Simulation summary

r2SCAN+rVV10 run on h-BN-like Al0.75Sc0.25N with 6.25% Zr and 2.08% compensating vacancies on the cation sublattice, constrained to be planar, stress-free, Al32Sc12Zr3N48 SQS supercell, one configuration finished: mean Bader charge of Al = 2.51 e, mean Bader charge of Sc = 1.88 e, mean Bader charge of Zr = 2.31 e, mean Bader charge of N = -2.29 e
r2SCAN+rVV10 run on B-substituted AlN in the layered hexagonal phase, kept flat, with B at 8.33% cation-site occupancy, epitaxial constraint: wurtzite-phase (0001), biaxial strain -1%, single quasirandom configuration, Al44B4N48 finished: mean Bader charge of Al = 2.52 e, mean Bader charge of B = 2.31 e, mean Bader charge of N = -2.50 e
r2SCAN+rVV10 run on layered hexagonal (held flat) Al0.83Sc0.17N with Gd on 12.5% of the cation sites, stress-free, one quasi-random Al34Sc8Gd6N48 cell finished: mean Bader charge of Al = 2.50 e, mean Bader charge of Gd = 1.84 e, mean Bader charge of Sc = 1.88 e, mean Bader charge of N = -2.32 e
r2SCAN+rVV10 run on non-polar orthorhombic (Pbcn) HfO2 with Al on 12.5% of the cation sites and compensating vacancies on 3.12% of the O sites, with the dopants filling adjacent cation planes in turn, normal to the polar phase's b axis, variable-cell relaxation to zero stress, Hf28Al4O62 supercell finished: mean Bader charge of Al = 2.59 e, mean Bader charge of Hf = 2.73 e, mean Bader charge of O = -1.40 e
r2SCAN+rVV10 run on Sc-substituted AlN in the layered hexagonal phase, kept flat, with Sc at 41.7% cation-site occupancy, epitaxial constraint: wurtzite-phase (0001), biaxial strain +3%, single quasirandom configuration, Al28Sc20N48 finished: mean Bader charge of Al = 2.51 e, mean Bader charge of Sc = 1.87 e, mean Bader charge of N = -2.24 e
r2SCAN+rVV10 run on gadolinium-doped wurtzite AlN (33.3% of cation sites), film orientation (0001), +1% biaxial strain, Al32Gd16N48 simulation cell, one quasi-random structure finished: mean Bader charge of Al = 2.48 e, mean Bader charge of Gd = 1.86 e, mean Bader charge of N = -2.27 e
r2SCAN+rVV10 run on Y-substituted AlN in the layered hexagonal phase, kept flat, with Y at 25% cation-site occupancy, stress-free, Al36Y12N48 SQS supercell, one configuration finished: mean Bader charge of Al = 2.50 e, mean Bader charge of Y = 1.96 e, mean Bader charge of N = -2.36 e
r2SCAN+rVV10 run on wurtzite Al0.67Sc0.33N with germanium substituted on 18.8% of cation sites and a compensating cation-vacancy concentration of 6.25% of cation sites, stress-free, Al20Sc16Ge9N48 SQS supercell, one configuration finished: mean Bader charge of Al = 2.49 e, mean Bader charge of Sc = 1.89 e, mean Bader charge of Ge = 2.06 e, mean Bader charge of N = -2.05 e
r2SCAN+rVV10 run on Ca-doped Al0.75Sc0.25N in the planar-constrained layered hexagonal phase (6.25% cation substitution, compensating vacancies at 2.08% of N sites), stress-free, Al33Sc12Ca3N47 SQS supercell, one configuration finished: mean Bader charge of Al = 2.50 e, mean Bader charge of Sc = 1.88 e, mean Bader charge of Ca = 1.41 e, mean Bader charge of N = -2.33 e
r2SCAN+rVV10 run on zinc blende AlN with Be on 4.17% of the cation sites and Hf on 4.17% of the cation sites, stress-free, one quasi-random Al44Be2Hf2N48 cell finished: mean Bader charge of Al = 2.49 e, mean Bader charge of Hf = 2.30 e, mean Bader charge of Be = 1.73 e, mean Bader charge of N = -2.45 e
r2SCAN+rVV10 run on tetragonal (P42/nmc) Hf0.5Zr0.5O2 with Al on 6.25% of the cation sites, compensating vacancies on 1.56% of the O sites and uncompensated vacancies on 3.12% of the O sites, stress-free, one quasi-random Hf15Zr15Al2O61 cell finished: mean Bader charge of Al = 2.58 e, mean Bader charge of Hf = 2.73 e, mean Bader charge of Zr = 2.54 e, mean Bader charge of O = -1.38 e
r2SCAN+rVV10 run on sphalerite-type AlN with Ga occupying 8.33% of the cation sublattice, stress-free, Al44Ga4N48 SQS supercell, one configuration finished: mean Bader charge of Al = 2.49 e, mean Bader charge of Ga = 1.63 e, mean Bader charge of N = -2.42 e
r2SCAN+rVV10 run on polar orthorhombic (Pca21) Hf0.5Zr0.5O2 with Al on 18.8% of the cation sites and compensating vacancies on 4.69% of the O sites, stress-free, one quasi-random Hf13Zr13Al6O61 cell finished: mean Bader charge of Al = 2.58 e, mean Bader charge of Hf = 2.71 e, mean Bader charge of Zr = 2.69 e, mean Bader charge of O = -1.41 e
r2SCAN+rVV10 run on layered hexagonal (held flat) Ga0.75Sc0.25N with Al on 50% of the cation sites, stress-free, one quasi-random Al24Sc12Ga12N48 cell finished: mean Bader charge of Al = 2.51 e, mean Bader charge of Ga = 1.68 e, mean Bader charge of Sc = 1.89 e, mean Bader charge of N = -2.15 e
r2SCAN+rVV10 run on lanthanum-doped wurtzite Al0.67Sc0.33N (8.33% of cation sites), stress-free, Al28Sc16La4N48 SQS supercell, one configuration finished: mean Bader charge of Al = 2.48 e, mean Bader charge of Sc = 1.88 e, mean Bader charge of La = 1.79 e, mean Bader charge of N = -2.22 e
r2SCAN+rVV10 run on scandium-doped wurtzite AlN (20.8% of cation sites), stress-free, Al38Sc10N48 SQS supercell, one configuration finished: mean Bader charge of Al = 2.50 e, mean Bader charge of Sc = 1.89 e, mean Bader charge of N = -2.37 e